orthorhombic Cu₃AlO₆ (space group Pmma, no. 51); DFT (r2SCAN); volume: 10 Å³/atom
tetragonal Tl₃Cu₈Co₂S₈ (space group I4/mmm, no. 139); DFT (r2SCAN); volume: 18 Å³/atom